Simulation summary

At the r2SCAN+rVV10 level, orthorhombic CuTe (001) on tetragonal Ga<sub>2</sub>AsP (100) [zincblende (110)], lattice match 2 (remark: this method failed a lab check: work of separation) shows a W<sub>sep</sub> of 0.290 J/m2. At the r2SCAN+rVV10 level, fcc Pd (110) on hexagonal GaN (11-20), lattice match 2 (remark: this method failed a lab check: work of separation) shows a W<sub>sep</sub> of 2.30 J/m2. At the r2SCAN+rVV10 level, P6/mmm NbB2(10-11) on Fm-3m MgO(100) (remark: this method failed a lab check: work of separation) shows a W<sub>sep</sub> of 0.991 J/m2. At the r2SCAN+rVV10 level, body-centered tetragonal In (101) on hexagonal YB<sub>2</sub> (10-11) shows a W<sub>sep</sub> of 1.85 J/m2, a smallest cross-interface atomic separation of 2.36 Å and a Φ(In) − Φ(YB<sub>2</sub>) of 0.716 eV. According to r2SCAN+rVV10, tetragonal TeO<sub>2</sub> (101) on cubic ErAuSn (100) has a W<sub>sep</sub> of 1.24 J/m2, a smallest cross-interface atomic separation of 2.13 Å and an interface dipole of -0.305 eV. According to r2SCAN+rVV10, c-BN (110) on tetragonal CdZnTe<sub>2</sub> (100) [zincblende (110)] has a W<sub>sep</sub> of 0.281 J/m2, a smallest cross-interface atomic separation of 2.65 Å and an interface dipole of 0.396 eV. At the r2SCAN+rVV10 level, P4/mmm FePd(100) on Pm-3n V3Ge(110) shows a W<sub>sep</sub> of 4.81 J/m2, a smallest cross-interface atomic separation of 2.34 Å and a Φ(FePd) − Φ(V<sub>3</sub>Ge) of 0.287 eV. At the r2SCAN+rVV10 level, cubic La<sub>2</sub>O<sub>3</sub> (110) on monoclinic LaTaO<sub>4</sub> (100) shows a W<sub>sep</sub> of 2.06 J/m2, a smallest cross-interface atomic separation of 2.33 Å and an interface dipole of -1.58 eV. At the r2SCAN+rVV10 level, ilmenite-type CaSnO<sub>3</sub> (0001) on trigonal HfSe<sub>2</sub> (0001) shows a W<sub>sep</sub> of 0.357 J/m2, a smallest cross-interface atomic separation of 3.11 Å and an interface dipole of -0.473 eV. At the r2SCAN+rVV10 level, half-Heusler TmNiSb (110) on cubic SrO (100) shows a W<sub>sep</sub> of 0.970 J/m2, a smallest cross-interface atomic separation of 2.16 Å and an interface dipole of 2.41 eV. According to r2SCAN+rVV10, AgMg(110) on Al-ended Nb2AlC(0001) (211 MAX structure) has a W<sub>sep</sub> of 2.33 J/m2, an adhesion energy W<sub>ad</sub> (capped at twice the metal's surface energy) of 2.18 J/m2, a contact angle of 0 degrees and an interface spacing of 2.28 Å. At the r2SCAN+rVV10 level, tetragonal MoO<sub>2</sub> (100) on cubic FeNi<sub>3</sub> (110), lattice match 2 shows a W<sub>sep</sub> of 1.93 J/m2, a smallest cross-interface atomic separation of 1.86 Å and a Φ(MoO<sub>2</sub>) − Φ(FeNi<sub>3</sub>) of 1.87 eV. At the r2SCAN+rVV10 level, P63/mmc Re(0001) on P4/nmm NdSF(001) (remark: this method failed a lab check: work of separation) shows a W<sub>sep</sub> of 1.82 J/m2. According to r2SCAN+rVV10, Fm-3m NbN(100) on I-42m Ag2BaGeS4(001) (remark: this method failed a lab check: work of separation) has a W<sub>sep</sub> of 0.814 J/m2. According to r2SCAN+rVV10, fcc Cu (100) on PbFCl-type LaSF (001) (remark: this method failed a lab check: work of separation) has a W<sub>sep</sub> of 1.37 J/m2. According to r2SCAN+rVV10, P212121 BaSiO3(001) on F-43m InP(110) has a W<sub>sep</sub> of 0.461 J/m2, a smallest cross-interface atomic separation of 2.18 Å and an interface dipole of -1.65 eV. At the r2SCAN+rVV10 level, I41/amd Sn(100) on P4/mbm Nb3B2(110), fit 2 shows a W<sub>sep</sub> of 3.18 J/m2, a smallest cross-interface atomic separation of 2.87 Å and a Φ(Sn) − Φ(Nb<sub>3</sub>B<sub>2</sub>) of -0.675 eV. According to r2SCAN+rVV10, R-3 Y6WO12(01-12) on P42/mnm SnO2(100) has a W<sub>sep</sub> of 1.30 J/m2, a smallest cross-interface atomic separation of 2.00 Å and an interface dipole of -0.739 eV. According to r2SCAN+rVV10, η′-Cu<sub>6</sub>Sn<sub>5</sub> (110) on tetragonal Zr<sub>3</sub>Te (100) has a W<sub>sep</sub> of 2.36 J/m2, a smallest cross-interface atomic separation of 2.61 Å and a Φ(Cu<sub>6</sub>Sn<sub>5</sub>) − Φ(Zr<sub>3</sub>Te) of 1.19 eV. At the r2SCAN+rVV10 level, I-42m Ag2ZnSnS4(001) on P63/mmc CuScO2(11-20) shows a W<sub>sep</sub> of 0.784 J/m2, a smallest cross-interface atomic separation of 2.32 Å and an interface dipole of 0.476 eV. According to r2SCAN+rVV10, tetragonal TiAl<sub>3</sub> (001) on fcc Co (100) has a W<sub>sep</sub> of 4.25 J/m2, a smallest cross-interface atomic separation of 2.38 Å and a Φ(TiAl<sub>3</sub>) − Φ(Co) of -0.202 eV. According to r2SCAN+rVV10, tetragonal AlInP<sub>2</sub> (100) [zincblende (110)] on tetragonal LaOF (100) has a W<sub>sep</sub> of 1.96 J/m2, a smallest cross-interface atomic separation of 1.78 Å and an interface dipole of 2.81 eV. According to r2SCAN+rVV10, cubic RhSi (100) on cubic KBr (100) (remark: this method failed a lab check: work of separation) has a W<sub>sep</sub> of 0.642 J/m2. At the r2SCAN+rVV10 level, fcc Cu (110) on orthorhombic Zn<sub>2</sub>SnO<sub>4</sub> (100) [spinel (110)] (remark: this method failed a lab check: work of separation) shows a W<sub>sep</sub> of 1.74 J/m2. According to r2SCAN+rVV10, tetragonal NdOBr (001) on rock-salt MgO (100) has a W<sub>sep</sub> of 0.291 J/m2, a smallest cross-interface atomic separation of 3.08 Å and an interface dipole of -0.230 eV. According to r2SCAN+rVV10, hexagonal MnAs (10-10) on fcc Au (111) has a W<sub>sep</sub> of 1.59 J/m2, a smallest cross-interface atomic separation of 2.46 Å and a Φ(MnAs) − Φ(Au) of -0.382 eV. At the r2SCAN+rVV10 level, M'-GdTaO<sub>4</sub> (001) on hexagonal MoSe<sub>2</sub> (0001) shows a W<sub>sep</sub> of 0.349 J/m2, a smallest cross-interface atomic separation of 3.05 Å and an interface dipole of 0.212 eV. According to r2SCAN+rVV10, bcc K (110) on monoclinic ZnSiO<sub>3</sub> (010) (remark: this method failed a lab check: work of separation) has a W<sub>sep</sub> of 1.28 J/m2. At the r2SCAN+rVV10 level, tetragonal ZrS (001) on orthorhombic Ca<sub>2</sub>Si (100) (remark: this method failed a lab check: work of separation) shows a W<sub>sep</sub> of 0.659 J/m2. At the r2SCAN+rVV10 level, hexagonal LiO (0001) on rhombohedral MoS<sub>2</sub> (0001) shows a W<sub>sep</sub> of 0.414 J/m2, a smallest cross-interface atomic separation of 2.80 Å and an interface dipole of -1.24 eV. At the r2SCAN+rVV10 level, cubic FeNi<sub>3</sub> (110) on cubic DyH<sub>2</sub> (110) shows a W<sub>sep</sub> of 3.41 J/m2, a smallest cross-interface atomic separation of 1.64 Å and a Φ(FeNi<sub>3</sub>) − Φ(DyH<sub>2</sub>) of 2.51 eV. At the r2SCAN+rVV10 level, Cmcm LaRh(001) on Fm-3m SrO(100), fit 2 (remark: this method failed a lab check: work of separation) shows a W<sub>sep</sub> of 1.03 J/m2.